Computed values

MoRu2IrAl2 (I4mm)
functional: DFT (LDA)
remark: doubtful: it includes the strain energy of another functional's geometry
energy of mixing from MoIr3Al2 and MoRu3Al2 in the P4/mmm structure: -22.75 meV/atom